Simulation summary

Calculations on the point defect Na_i in GaAs with HSE06 hybrid DFT yield a distance from the Na atom to its nearest neighbour, Ga (charge +1) of 2.63 Å.